Computed values

crystal & system & method & remark & Hf 4f7/2 relative binding energy (substrate line set to zero) [eV] & initial-state component of the Hf 4f7/2 binding energy shift with respect to the substrate line [eV] & relaxation contribution to the Hf 4f7/2 chemical shift with respect to the substrate peak [eV] \\
\hline
hydroxylated m-HfO2(-111) slab with 2.3 singly coordinated and 2.3 bridge-bonded OH groups per nm² of surface & surface Hf atom (bonded to 6 O, and to C of the adsorbate; 1.5 Å below the adsorbate-free surface's top heavy atom; one of 2 alike) beside intact adsorbed MgCp2, adsorption density 0.76 nm⁻² & r2SCAN ΔSCF on r2SCAN+rVV10 geometries & its lab check passed, but had no case like this; partly dissociated, with a bond stretched by over 18%; less sure for a transition metal in a compound & 0.00 & 0.11 & -0.11 \\